1. amorphous InGaZnO4 (a-InGaZnO4), O atom (bonded to 1 In, 1 Ga and 1 Zn; 3.79 Å from the defect) at an O vacancy holding one H (charge +1; as H on metal; the missing O was bonded to 2 In and 1 Ga; nearest metals Ga at 1.9 Å, In at 2.1 Å, In at 2.7 Å, In at 3.5 Å and In at 3.6 Å): LAK on r²SCAN geometries (remark: such values missed their lab check; a learned potential made the glass) ¹⁷O quadrupole coupling C_Q (eQV_zz/h) 4.30 MHz